| compound | case | method | remark | shift on doping of the lowest level into which the conduction band edge splits [eV] | spectral weight of the lowest level into which the conduction band edge splits [%] | shift on doping of the second-lowest level into which the conduction band edge splits [eV] | spectral weight of the second-lowest level into which the conduction band edge splits [%] |
|---|---|---|---|---|---|---|---|
| germanium-doped GaSb (F-43m) with a dopant concentration of 5.5×10²⁰ atoms/cm³ (3.12% of the gallium replaced) | ordered neutral dopants, r2SCAN+rVV10 lattice parameters of the pristine host, spin-orbit coupling neglected | TASK on r2SCAN geometries | not checked against measurements | -0.323 | 41 | 0.055 | 56 |
| phosphorus-doped GaSb (F-43m) with a dopant concentration of 5.5×10²⁰ atoms/cm³ (3.12% of the antimony replaced) | ordered neutral dopants, r2SCAN+rVV10 lattice parameters of the pristine host, spin-orbit coupling neglected | LAK on r2SCAN geometries | not checked against measurements | -0.171 | 64 | 0.095 | 33 |
| InN (P63mc) with C on 1.39% of the In sites (4.5×10²⁰ cm⁻³) | periodic array of neutral dopants, at the undoped r2SCAN lattice, site symmetry m, no spin-orbit coupling | TASK on r2SCAN geometries | not checked against measurements | -0.266 | 10 | -0.041 | 86 |
| 4H-SiC (P63mc) with Se on 1.56% of the Si sites (7.6×10²⁰ cm⁻³) | periodic array of neutral dopants, site beside 4 C (quasi-cubic), at the undoped r2SCAN lattice, site symmetry 3m, no spin-orbit coupling | HSE06 on r2SCAN geometries | not checked against measurements; another form is close in energy, and other methods may prefer it | -0.114 | 78 | 0.087 | 13 |